Formula, Space group, Functional, Result
Hf₅Zn₄Al, P4/mmm, r2SCAN meta-GGA, absorption of a small sphere in water (400 to 700 nm) 13 μm²/μm³; absorption of a small sphere in water (700 to 1350 nm) 4.0 μm²/μm³
Rb₂ThI₄Br₂, C2/m, r2SCAN+rVV10, mean Bader charge (Rb) 0.87 e; mean Bader charge (Th) 2.30 e; mean Bader charge (I) -0.66 e; mean Bader charge (Br) -0.69 e
Zr₂Ni₃Ga₅, Cmc2₁, r2SCAN meta-GGA, formation energy -0.58 eV/atom
Ba6Ga3O, P21, r2SCAN meta-GGA, mean Bader charge (Ba) 1.05 e; mean Bader charge (Ga) -1.62 e; mean Bader charge (O) -1.47 e
Rb₅ICl₄, C2/m, r2SCAN+rVV10, formation energy -2.15 eV/atom
SrCu₂Ga₅, Immm, r2SCAN meta-GGA, quadrupole coupling size (Cu) 5.50 MHz; highest NQR line (Cu) 2.79 MHz
Pb₂LaSbO₆, R3̄, r2SCAN meta-GGA, electron mass (in the ab plane) 0.53 m_e; electron mass (along c) 0.38 m_e
AcMo₂O₇F, P2/c, r2SCAN meta-GGA, computed band gap 3.50 eV
CaMo2O7, P21, r2SCAN shifted to the HSE06 gap, refractive index at long wavelengths 1.82; electronic permittivity 3.31; refractive index at 589 nm 1.86; birefringence at long wavelengths 0.040; birefringence at 589 nm 0.041; Abbe number 28
MgRh₆GeAs₃, P6̄m2, r2SCAN meta-GGA, formation energy -0.60 eV/atom
Sr3WN4, Pmn21, GW (G0W0@r2SCAN), computed least direct gap 3.42 eV; quasiparticle weight at valence top 0.75; quasiparticle weight at conduction bottom 0.81; computed band gap with spin-orbit coupling 3.28 eV; computed least direct gap with spin-orbit coupling 3.41 eV
Ni2Rh6Pd, C2/m, r2SCAN meta-GGA, states at the Fermi level per eV per atom of its element (Ni 3d) 1.26; states at the Fermi level per eV per atom of its element (Rh 4d) 1.56; states at the Fermi level per eV per atom of its element (Pd 4d) 0.75